Computed values

r²SCAN on HSE06 geometries predicts that Ir on In's site in bixbyite In2O3 in Ia-3 (charge +1, spin 1/2, on the In site with 6 O at a mean 2.18 Å, about Ci symmetry, nucleus: In with 6 O at 2.13 to 2.24 Å, 3.35 Å from the atom with the most spin, mean of 2 alike) has an indium-115 quadrupole coupling constant eQV_zz/h of 130 MHz and a net unpaired spin inside the atomic Voronoi polyhedron of -0.001 electrons.